| Crystal | Symmetry | System | Functional | Remark | Result |
|---|---|---|---|---|---|
| tetragonal HfSn$_{3}$O$_{8}$ | P422 | - | WC | - | calculated smallest direct gap 1.635 eV |
| cubic Ir$_{7}$Hg | Fm$\bar{3}$m | on the lattice of Ir7In | DFT (LDA) | doubtful | DOS near E$_{F}$ (about ±0.2 eV) 1.048 states/eV per atom |
| triclinic SeS | P1 | at 6 GPa | rev-vdW-DF2 | doubtful: it relaxed to a cell whose proportions differ from the given one's by over 8% | mean atomic volume 20 A^3/atom |
| Ba4SbI5 | Immm | - | DFT-HSE06 | - | calculated energy gap 2.0 eV |
| triclinic Ca$_{10}$N$_{4}$SeS$_{3}$ | P1 | - | DFT-PBEsol | - | calculated smallest direct gap 1.425 eV |
| orthorhombic Zn$_{3}$Hg$_{2}$S$_{4}$Te | Imm2 | -1.6% biaxial strain in the (001) plane | DFT-r2SCAN | - | mean atomic volume 23 A^3/atom |
| cubic NpGa$_{2}$ | Fd$\bar{3}$m | - | HSEsol | - | net spin moment 1.4 Bohr magnetons per atom |
| monoclinic C$_{8}$H$_{8}$N$_{2}$O$_{2}$ | C2/c | at 3 GPa | r2SCAN+D3(BJ) | - | calculated smallest direct gap 2.714 eV |
| Fe3Co3Mn2 | Fmmm | - | DFT-HSE06 | - | calculated energy gap 0.0 eV |
| rhombohedral Fe$_{6}$IrAl | R$\bar{3}$m | - | HSE12 | - | net spin moment 2.4 Bohr magnetons per atom |
| tetragonal MgInAlTe$_{4}$ | I$\bar{4}$ | - | DFT-r2SCAN | - | mean atomic volume 34 A^3/atom |
| tetragonal V$_{4}$Fe$_{2}$NiPtSn$_{4}$ | I$\bar{4}$ | - | DFT (LDA) | - | calculated smallest direct gap 0.472 eV |